Calculated properties

r2SCAN ΔSCF gives a S_{Ge}-As_{Ge} pair in α-Ge (at the measured lattice, charge +1, atom: Ge with 1 S at 2.37 Å and 3 Ge at 2.43 to 2.47 Å, 2.4 Å from the defect) (remark: such values missed their lab check; one k-point can split like atoms by about 0.3 eV; less sure, as charge may have moved towards the hole) a core-level Ge 2p binding-energy shift (relative to the perfect crystal) of 0.75 eV and a final-state (screening) part of the Ge 2p shift (relative to the perfect crystal) of 0.04 eV.

PBEsol ΔSCF on HSE06 geometries gives a Ge atom (bonded to 3 Si at 2.39 to 2.47 Å; 2.1 Å from the defect's centre; 7.4 Å into the Si0.75Ge0.25 from the interface) at a Ge vacancy (charge -1; spin moment 1 μB; 6.3 Å into the Si0.75Ge0.25 from the interface) in a stack of SiO2 on Si0.75Ge0.25(001) strained to Si (remark: atoms' shifts narrowly missed their lab check; one small model of the interface; the alloy is an ordered stand-in; the mean of any spin-split line) a core-level Ge 2p binding-energy shift (relative to the mean line inside the Si0.75Ge0.25 without the defect) of -0.75 eV.